Computed values

Co [#225], in tension along [111], other stresses relaxed; PBEsol (remark: past the first instability in PBEsol); interatomic distance for the most elongated Co–Co neighbor pair under 27.5% tensile strain: 2.898 Å; interatomic distance for the most elongated Co–Co neighbor pair under 30% tensile strain: 2.941 Å; interatomic distance for the most elongated Co–Co neighbor pair under 32.5% tensile strain: 2.985 Å